DFT results

compound & case & method & remark & trap energy above the valence band of 1L WS$_2$, 0/-1 transition [eV] \\
\hline
W on Hf's site near the interface of amorphous HfO2 on monolayer WS2 & 2.2 Å into the amorphous HfO2 from interface 1, at a site bonded to 7 O & TASK & one site in one model; a metastable level in HSE06; the defect moves or rebonds away from this site; the same calculation in HSE06 missed its lab check & 1.77 \\